Computed values

Formula	Symmetry	Theory	Total magnetic moment per atom [μ_B/atom]
MgN₅TaTi₂	Cm	PBEsol	0.00
Ba₄ClI₄N	I222	r2SCAN+rVV10	0.00